DFT results

r²SCAN gives BaSrSn<sub>3</sub> (Cmcm) a states at Fermi level with spin-orbit coupling of 0.35 per eV per atom.

r²SCAN gives Ca3Pt2 (R-3) a states at Fermi level with spin-orbit coupling of 0.40 per eV per atom and a cohesive energy with spin-orbit coupling of 4.17 eV/atom.

r²SCAN predicts that Cu<sub>2</sub>Te<sub>2</sub>Se (P-1) has a states at Fermi level with spin-orbit coupling of 0.23 per eV per atom.

r²SCAN predicts that IrSnBi (F-43m) has a states at Fermi level with spin-orbit coupling of 0.44 per eV per atom.

r²SCAN gives VAu<sub>2</sub>Zn (P4/mmm) a states at Fermi level with spin-orbit coupling of 0.42 per eV per atom.

r²SCAN gives Ti<sub>3</sub>MoIr (Cmcm) a states at Fermi level with spin-orbit coupling of 0.36 per eV per atom.

r²SCAN gives ZrTi2Bi (Cmcm) a states at Fermi level with spin-orbit coupling of 0.51 per eV per atom.

r²SCAN gives LaAuIn (Imm2) a states at Fermi level with spin-orbit coupling of 0.43 per eV per atom.

r²SCAN predicts that CoNiSb<sub>4</sub> (P2/m) has a states at Fermi level with spin-orbit coupling of 0.26 per eV per atom.

r2SCAN+rVV10 predicts that La<sub>4</sub>Sb<sub>2</sub>N<sub>2</sub>Se (C2/m) has a states at Fermi level with spin-orbit coupling of 0.16 per eV per atom.

r²SCAN gives Ca<sub>2</sub>NiCuSn<sub>4</sub> (Amm2) a states at Fermi level with spin-orbit coupling of 0.35 per eV per atom.

r²SCAN predicts that ScPdAu (Cmcm) has a states at Fermi level with spin-orbit coupling of 0.54 per eV per atom.

r²SCAN gives Hf<sub>2</sub>Cu<sub>2</sub>Ga (P4/mbm) a states at Fermi level with spin-orbit coupling of 0.50 per eV per atom.

r²SCAN gives Pt<sub>8</sub>Si<sub>2</sub>B (C2/m) a states at Fermi level with spin-orbit coupling of 0.33 per eV per atom and a cohesive energy with spin-orbit coupling of 5.58 eV/atom.

r²SCAN predicts that Sr<sub>2</sub>Ag<sub>3</sub>AuIn<sub>4</sub> (P-4m2) has a states at Fermi level with spin-orbit coupling of 0.44 per eV per atom.

r²SCAN gives Yb<sub>2</sub>Fe<sub>12</sub>P<sub>7</sub> (P-6) a states at Fermi level with spin-orbit coupling of 0.69 per eV per atom.

r²SCAN gives Mn<sub>2</sub>TaGa (P4/mmm) a states at Fermi level with spin-orbit coupling of 0.59 per eV per atom.

r²SCAN gives LaRh<sub>2</sub>Bi (Pnma) a states at Fermi level with spin-orbit coupling of 0.82 per eV per atom.

r²SCAN gives YHfRu<sub>2</sub> (P4/mmm) a states at Fermi level with spin-orbit coupling of 0.38 per eV per atom and a cohesive energy with spin-orbit coupling of 6.12 eV/atom.

r2SCAN+rVV10 gives La<sub>3</sub>PtNTe (P2<sub>1</sub>/m) a states at Fermi level with spin-orbit coupling of 0.27 per eV per atom.

r²SCAN predicts that Cu<sub>5</sub>Au<sub>2</sub>Zn (I4/mmm) has a states at Fermi level with spin-orbit coupling of 0.29 per eV per atom.

r²SCAN gives MgGa<sub>14</sub>Sn (Amm2) a states at Fermi level with spin-orbit coupling of 0.38 per eV per atom.

r²SCAN predicts that Hf<sub>2</sub>PdGa (P4/mmm) has a states at Fermi level with spin-orbit coupling of 0.61 per eV per atom.

r2SCAN+rVV10 predicts that La<sub>5</sub>SiBi<sub>2</sub> (Pnma) has a states at Fermi level with spin-orbit coupling of 0.64 per eV per atom.